Hf2 Rh3 Y2 (R-3m) by DFT-r2SCAN -> D_calc 9.474 g/cc, mean NN distance 2.798 Å, lattice parameter along the a axis 4.548 Å, lattice constant c 24.76 Å, mean distance between the Rh site and its first-shell neighbors 2.976 Å
AlAs (I4/mmm) by DFT-PBEsol -> average DOS within approximately ±0.4 eV of the Fermi level 0.348 states/eV per atom